Calculations on 15R-SZn with derived from AMSET without the carriers' screening of phonons (r2SCAN's bands fitted to HSE06's, with spin-orbit coupling), and from the phonons' Boltzmann equation (r2SCAN+rVV10) yield a peak figure of merit with holes at 600 K for the lattice scaled from 300 K of 0.041.
Calculations on Cu$_2$In$_2$S$_6$Si [C2, #5] (temperature: 600, bands: hse06, carriers: holes, doping: 19) with derived from AMSET without the carriers' screening of phonons (r2SCAN's bands fitted to HSE06's, with spin-orbit coupling), and from the phonons' Boltzmann equation (r2SCAN) yield a peak figure of merit with holes at 600 K for the lattice scaled from 300 K of 0.176.
With derived from AMSET without the carriers' screening of phonons (r2SCAN's bands fitted to HSE06's, with spin-orbit coupling), and from the phonons' Boltzmann equation (r2SCAN+rVV10), we obtain for S$_4$Sc$_2$Zn thiospinel a peak figure of merit with holes at 600 K for the lattice scaled from 300 K of 0.12.
Calculations on NaP$_2$ [C2/m, #12] with derived from AMSET without the carriers' screening of phonons (r2SCAN's bands fitted to HSE06's, with spin-orbit coupling), and from the phonons' Boltzmann equation (r2SCAN) yield a peak figure of merit with holes at 600 K for the lattice scaled from 300 K of 0.195.
With derived from AMSET without the carriers' screening of phonons (r2SCAN's bands fitted to HSE06's, with spin-orbit coupling), and from the phonons' Boltzmann equation (r2SCAN+rVV10), we obtain for Ag$_2$SiTe$_4$Zn [I-4, #82] (temperature: 600, bands: hse06, carriers: holes, doping: 19) a peak figure of merit with holes at 600 K for the lattice scaled from 300 K of 1.03.
With derived from AMSET without the carriers' screening of phonons (r2SCAN's bands fitted to HSE06's, with spin-orbit coupling), and from the phonons' Boltzmann equation (r2SCAN+rVV10), we obtain for GeS$_6$Si$_2$ [C2/c, #15] a peak figure of merit with holes at 600 K for the lattice scaled from 300 K of 0.104.
With derived from AMSET without the carriers' screening of phonons (r2SCAN's bands fitted to HSE06's, with spin-orbit coupling), and from the phonons' Boltzmann equation (r2SCAN+rVV10), we obtain for Cd$_4$Se$_3$Te [Pmm2, #25] a peak figure of merit with holes at 600 K for the lattice scaled from 300 K of 0.198.
Calculations on GaGePSr$_2$ [P2$_1$/m, #11] with derived from AMSET without the carriers' screening of phonons (r2SCAN's bands fitted to HSE06's, with spin-orbit coupling), and from the phonons' Boltzmann equation (r2SCAN) yield a peak figure of merit with holes at 600 K for the lattice scaled from 300 K of 0.425.
Calculations on As$_4$CdIn$_2$Si [I-42m, #121] with derived from AMSET without the carriers' screening of phonons (r2SCAN's bands fitted to HSE06's, with spin-orbit coupling), and from the phonons' Boltzmann equation (r2SCAN+rVV10) yield a peak figure of merit with holes at 600 K for the lattice scaled from 300 K of 0.355.
Calculations on α-Al$_2$O$_3$ [R-3c, #167] with derived from AMSET without the carriers' screening of phonons (r2SCAN's bands fitted to HSE06's, with spin-orbit coupling), and from the phonons' Boltzmann equation (r2SCAN) yield a peak figure of merit with holes at 600 K for the lattice scaled from 300 K of 0.0224.
With derived from AMSET without the carriers' screening of phonons (r2SCAN's bands fitted to HSE06's, with spin-orbit coupling), and from the phonons' Boltzmann equation (r2SCAN+rVV10), we obtain for BeP$_2$ [C2/c, #15] a peak figure of merit with holes at 600 K for the lattice scaled from 300 K of 0.072.
With derived from AMSET without the carriers' screening of phonons (r2SCAN's bands fitted to HSE06's, with spin-orbit coupling), and from the phonons' Boltzmann equation (r2SCAN), we obtain for N$_3$PZn$_2$ [Cmc2$_1$, #36] a peak figure of merit with holes at 600 K for the lattice scaled from 300 K of 0.0493.
Calculations on RhSbTe [P213] with derived from AMSET without the carriers' screening of phonons (r2SCAN's bands fitted to HSE06's, with spin-orbit coupling), and from the phonons' Boltzmann equation (r2SCAN) yield a peak figure of merit with holes at 600 K for the lattice scaled from 300 K of 0.71.
With derived from AMSET without the carriers' screening of phonons (r2SCAN's bands fitted to HSE06's, with spin-orbit coupling), and from the phonons' Boltzmann equation (r2SCAN), we obtain for As$_4$BeCdSi$_2$ [I-4, #82] a peak figure of merit with holes at 600 K for the lattice scaled from 300 K of 0.218.
Calculations on Mg$_2$SeTe [R3m, #160] with derived from AMSET without the carriers' screening of phonons (r2SCAN's bands fitted to HSE06's, with spin-orbit coupling), and from the phonons' Boltzmann equation (r2SCAN+rVV10) yield a peak figure of merit with holes at 600 K for the lattice scaled from 300 K of 0.0477.
With derived from AMSET without the carriers' screening of phonons (r2SCAN's bands fitted to HSE06's, with spin-orbit coupling), and from the phonons' Boltzmann equation (r2SCAN+rVV10), we obtain for BrF$_3$RbSb [P-1, #2] a peak figure of merit with holes at 600 K for the lattice scaled from 300 K of 0.095.
Calculations on HgMg$_2$Te$_3$ [Cc, #9] with derived from AMSET without the carriers' screening of phonons (r2SCAN's bands fitted to HSE06's, with spin-orbit coupling), and from the phonons' Boltzmann equation (r2SCAN+rVV10) yield a peak figure of merit with holes at 600 K for the lattice scaled from 300 K of 0.666.
With derived from AMSET without the carriers' screening of phonons (r2SCAN's bands fitted to HSE06's, with spin-orbit coupling), and from the phonons' Boltzmann equation (r2SCAN+rVV10), we obtain for CdGe$_2$O$_5$ [P-1, #2] a peak figure of merit with holes at 600 K for the lattice scaled from 300 K of 0.030.
Calculations on AgGaMg$_2$S$_4$ [I-42m, #121] with derived from AMSET without the carriers' screening of phonons (r2SCAN's bands fitted to HSE06's, with spin-orbit coupling), and from the phonons' Boltzmann equation (r2SCAN) yield a peak figure of merit with holes at 600 K for the lattice scaled from 300 K of 0.19.
Calculations on CdMgTe$_2$ [P-4m2, #115] with derived from AMSET without the carriers' screening of phonons (r2SCAN's bands fitted to HSE06's, with spin-orbit coupling), and from the phonons' Boltzmann equation (r2SCAN+rVV10) yield a peak figure of merit with holes at 600 K for the lattice scaled from 300 K of 0.225.
Calculations on CdSSeZn [R3m, #160] with derived from AMSET without the carriers' screening of phonons (r2SCAN's bands fitted to HSE06's, with spin-orbit coupling), and from the phonons' Boltzmann equation (r2SCAN+rVV10) yield a peak figure of merit with holes at 600 K for the lattice scaled from 300 K of 0.126.
With derived from AMSET without the carriers' screening of phonons (r2SCAN's bands fitted to HSE06's, with spin-orbit coupling), and from the phonons' Boltzmann equation (r2SCAN+rVV10), we obtain for Sr5Bi2O2 [P4/mmm] a peak figure of merit with holes at 600 K for the lattice scaled from 300 K of 0.17.
Calculations on AgAlTe$_4$Zn$_2$ [I-42m, #121] with derived from AMSET without the carriers' screening of phonons (r2SCAN's bands fitted to HSE06's, with spin-orbit coupling), and from the phonons' Boltzmann equation (r2SCAN) yield a peak figure of merit with holes at 600 K for the lattice scaled from 300 K of 0.338.
With derived from AMSET without the carriers' screening of phonons (r2SCAN's bands fitted to HSE06's, with spin-orbit coupling), and from the phonons' Boltzmann equation (r2SCAN), we obtain for RuSeTe [P2$_1$3, #198] a peak figure of merit with holes at 600 K for the lattice scaled from 300 K of 0.316.